Computed values

At the r2SCAN ΔSCF on r2SCAN+rVV10 geometries level, an N atom (bonded to 2 C and Ta, and to Si of the surface; N-C 1.49 to 1.50 Å, N-Ta 2.25 Å, N-surface Si 1.87 Å) of intact adsorbed Ta(NMe2)5 on clean β-Si3N4(0001) surface (θ = 0.67 nm⁻²) (remark: not checked against measurements; the surface is metastable, as it has a lower form; at best metastable, as a reacted form is lower) shows a core-level N 1s binding-energy shift relative to N bonded to 2 C and Ta in gaseous Ta(NMe2)5, a mean over 5 such atoms of 2.49 eV, an initial-state part of the N 1s shift relative to N bonded to 2 C and Ta in gaseous Ta(NMe2)5, a mean over 5 such atoms of 3.45 eV and a final-state (screening) part of the N 1s shift relative to N bonded to 2 C and Ta in gaseous Ta(NMe2)5, a mean over 5 such atoms of -0.96 eV.
According to rev-vdW-DF2, (CH3)2NNH2 adsorbed on Mo(110) precovered with 2.3 (Cp) per nm² (1.75 nm² cell) has a shortest interfacial N–Mo bond, adsorbate N to surface Mo of 2.28 Å, a longest C–N bond in the adsorbed species of 1.48 Å and an adsorbate N–N bond length of 1.46 Å.